DFT results

## CuAu-type In0.5Ga0.5P
SevenNet-l3i5+D3(BJ) (machine-learned potential) results
V/N: 22.7 Å3/atom

## Ag1 Co2 Cu1 (R3m), +2% biaxial strain in the (0001) plane
SevenNet-0 (machine-learned potential) results
V/N: 13.3 Å3/atom